Simulation summary

According to HSE, TiAgAl2 (space group No. 187) has a calculated band gap Eg of 0.00 eV.